Calculated properties

| Formula | Space group | Case | Method | Remark | Result |
|---|---|---|---|---|---|
| As1 Mo2 P1 | Pmc21 | - | WC | - | average DOS within approximately ±0.4 eV of the Fermi level 0.626 states/eV per atom |
| Hg2 Mg3 Se5 | I-4m2 | (100)-oriented surface, 6.4 Å thick | HISS | - | calculated minimum direct energy gap 2.168 eV |
| SrMg6Au4 | P-6m2 | neutral Au vacancy (9-fold site), 33-atom cell | HISS | - | average DOS within approximately ±0.4 eV of the Fermi level 0.361 states/eV per atom |
| Ag2 As1 S4 Zn1 | I-4 | neutral vacancy on the Zn sublattice, pure-element reservoirs, 32-atom supercell | DFT-LDA | doubtful: it includes the strain energy of another functional's geometry | E_form 1.89 eV |
| As1 Mo1 P1 | C2/m | (110)-oriented surface, 11.8 Å thick | DFT-LDA | - | E_vac − E_F 5.04 eV |
| Hf1 Si4 Ti1 | F222 | (110)-oriented surface, 8.4 Å thick | rVV10 | doubtful: it includes the strain energy of another functional's geometry | surface energy γ 2.21 J/m^2 |
| LiAlSnSe4 | Imma | - | r2SCAN meta-GGA | - | formation enthalpy -0.87 eV atom⁻¹ |
| TiNbWAl | P4mm | (110) surface, 4.6 Å film | HSE06 hybrid DFT | - | calculated bandgap 0.00 eV |
| Ir4 Sr1 Y1 | F-43m | Na-on-Sr substitution, substituted fraction x = 1/4 | SevenNet-l3i5 (machine-learned potential) | - | ΔE_sub 0.70 eV |
| MoRhCo2 | P3m1 | (11-20) surface, 6.6 Å film | r²SCAN+rVV10 | doubtful: it includes the strain energy of another functional's geometry | surface energy γ 2.72 J/m^2 |
| Pt2 Sn1 Y1 | - | (10-10) thin film, ca. 12 Å thick, outermost platinum exchanged for gold | HSE06 hybrid DFT | - | calculated bandgap 0.00 eV |
| Se4 Zr5 | I4/m | (110)-oriented surface, 21.9 Å thick | r2SCAN meta-GGA | - | E_vac − E_F 3.42 eV |
| Ga4 Ni3 Rh1 Y2 | C222 | Hg-on-Ga substitution (site 1 of 3), substituted fraction x = 1/12 | optPBE-vdW | - | average DOS within approximately ±0.4 eV of the Fermi level 0.630 states/eV per atom |
| O6 Pb1 Ru2 | P-31m | - | PBEsol+DMFT | - | max. long-lived d moment (PM state) 0.773 Bohr magnetons; instantaneous d-shell moment (maximum over sites) 1.830 Bohr magnetons; quasiparticle mass renormalization 1.843 |
| Mg1 Pd5 Te1 | P4/mmm | neutral vacancy on the Mg sublattice, 28 atoms/cell | r2SCAN meta-GGA | - | mean radial shift ⟨Δr⟩ of the defect's first neighbours (negative if inward) -0.029 angstrom; largest host-atom relaxation distance 0.041 angstrom |
| Pt7 Rh3 | C2/m | (100)-oriented surface, 6.9 Å thick | PET-MAD-S 1.6 (machine-learned potential) | - | surface energy γ 2.18 J/m^2 |